According to r²SCAN, orthorhombic AlCuMg₁₄O₁₆ (Pmmm, orthorhombic) has an E_form of -2.8 eV/atom.